Computed values

At the r2SCAN level, Al₂GeO₆H₂ [Pna2₁] shows a net magnetic moment of 0.0 μB/atom.